Simulation summary

ScAsO3 [R3m] by DFT-PBEsol -> CBM effective mass 1.10 m0
monoclinic AuCNS [C2/c, #15] by DFT (r2SCAN) (remark: doubtful) -> CBM effective mass 0.48 m0